Calculated properties

ethanethiol inhibitor adsorbed on uncovered Rh(111), molecular adsorption, coverage 1.01 nm⁻² | rev-vdW-DF2 (remark: at best metastable, as a reacted form is lower in r2SCAN+rVV10) | length of the shortest adsorbate-to-surface S-Rh bond: 2.26 Å